With HISS, we obtain for C on Si's site near the interface of SiO2 on the polar faces of 4H-SiC (1.4 Å into the 4H-SiC from interface 2, the C face, (000-1), of 4H-SiC against SiO2, at a site bonded to 4 C) (remark: one site in one model; includes a wider rearrangement of the stack; the same calculation in HSE06 missed its lab check) a defect level (+2/0) above E_V of 4H-SiC of 0.81 eV.